First-principles data

| crystal | space group | functional | Hf–Zn nearest-neighbor distance [Å] |
|---|---|---|---|
| HfZn | Pm-3m | r²SCAN | 2.84 |